Computed values

[HSE06] TlZnCl3 in Cc, neutral Zn-on-Tl antisite, 30-atom cell (remark: doubtful: it relaxed to a cell whose proportions differ from the given one's by over 8%): calculated largest gap near E_F = 2.453 eV, calculated ε(lowest unoccupied) − ε(highest occupied) = 1.833 eV, net spin magnetization integrated over the cell = 1 Bohr magnetons, largest on-site spin moment = 0.378 Bohr magnetons